At the SevenNet-l3i5 (machine-learned potential) level, Pb2HfTiO6 (Amm2, No. 38) shows a bulk modulus B of 113 GPa.
At the PBEsol level, β-Cu2P2O7 (P = 6 GPa) shows a largest O–ligand distance in the first coordination shell of 1.568 Å and a relative volume variation of -6.081 %.
According to PBE, zinc-blende AlP (+1.5% [001] uniaxial strain) has a strain energy per atom of 1.249 meV per atom and a σ_uniaxial (tensile > 0) of 1.326 GPa.
According to HSE06, Pb2ZrTiO6 (P4mm, No. 99) has a computed Eg (direct) of 3.954 eV.
At the PBE level, Ta3VO10 (Amm2, No. 38) (lattice parameters set to Ta3NbO10 values) shows an average nearest-neighbor distance of 1.850 Å and an average of the 5 shortest interatomic distances from the V site of 1.849 Å.
According to PBEsol+D3, AlB3N4 (Imm2) (at 4 GPa) has a computed Eg (direct) of 2.950 eV.
At the PBE level, InBAs2 (P-4m2, No. 115) ((001) in-plane biaxial strain of +4.5%, no out-of-plane cell relaxation) (remark: without LO-TO splitting) shows an ω_max(Γ) of 517 cm^-1.
At the PET-OMAD-S (machine-learned potential) level, NbMoN2 (P-6m2, No. 187) shows a V/N of 10 Å^3/atom.
At the optB88-vdW level, Sr2TiSnO6 (I4/m, No. 87) shows a computed Eg of 2.7 eV.
According to PBE+D3(BJ), W3MoS2Se6 (P3m1) (-0.8% biaxial strain in the (0001) plane) has a reciprocal of the direction-averaged inverse hole effective mass of 1.177 m₀, a strain energy per atom of 2.010 meV per atom and a mean in-plane normal stress in the tension-positive convention of -2.029 GPa.
According to PBE, hcp Zn (P63/mmc) has an average vF of 14.06 10⁵ m/s.
According to PBEsol, Sn3Se2Te (I4/mmm, No. 139) has a lattice parameter a of 4.294 Å, a length of lattice vector c of 18.19 Å, a D_calc of 6.356 g/cm3, an average nearest-neighbor distance of 2.974 Å, a smallest first-neighbour distance of selenium of 2.950 Å and a largest Se–ligand distance in the first coordination shell of 3.039 Å.
According to vdW-DF-cx, AgCu2Sn (P3m1) (remark: doubtful) has a near-Fermi-level density of states (DOS, window half-width ≈ 0.2 eV) of 0.317 states/eV per atom.
According to LDA, LiSi2N3 (Cmc2_1, No. 36) ([100]–[001] shear strain: +2.25%) has an average nearest-neighbor distance of 1.761 Å, a smallest first-neighbour distance of lithium of 2.028 Å and a largest Li–ligand distance in the first coordination shell of 2.175 Å.
According to SevenNet-l3i5 (machine-learned potential), NaFe4Sb12 skutterudite (ε_biax = +4.5% in the (001) plane) has a V/N of 24 Å^3/atom.
According to PBE, Co2AlNi (Pmmm, No. 47) has a magnetic moment per atom of 0.7 μB per atom.
At the PBEsol level, α-PbO2 (Pbcn, No. 60) (ε_biax = +1% in the (100) plane) shows a lowest optical-branch frequency at the BZ center (negative for an imaginary mode) of 77.88 cm^-1.
According to SevenNet-l3i5 (machine-learned potential), Li2TaNbO6 (R3, No. 146) (ε_biax = +1.5% in the (0001) plane) has a strain energy per atom of 4.730 meV per atom and a mean in-plane normal stress in the tension-positive convention of 4.273 GPa.
At the PBE level, Zn2SSe (P-4m2) shows a lowest optical-branch frequency at the BZ center (negative for an imaginary mode) of 79.26 cm^-1.
At the PBE level, HfZr2NbO8 (P-4m2, No. 115) (ε_biax = +1.5% in the (001) plane) (remark: doubtful: the average over energy may be far from the value at the Fermi level itself, and can even change the other way) shows a near-Fermi-level density of states (DOS, window half-width ≈ 0.4 eV) of 0.251 states/eV per atom.
At the PBE level, La7Co4Ni12 (I-42m, No. 121) shows a maximum local spin moment of 0.920 μ_B.
At the PBEsol level, 15R-SiC shows a reciprocal of the direction-averaged inverse hole effective mass of 0.619 m₀. In experiments on SiC (6H, P63mc), the hole mass is 1 m_e (p-type, Hall measurements).
At the r²SCAN level, TaSi2C3 (P3m1, No. 156) (ε_biax = -1.6% in the (0001) plane) shows a V/N of 11 Å^3/atom.
At the r²SCAN level, Li6SiWTe8 (P-42m) shows a computed Eg of 0.0 eV.